{"compound": "Y2Ge2O7", "space_group": "P21/m", "method": "DFT (LDA)", "calculated band gap [eV]": 3.74}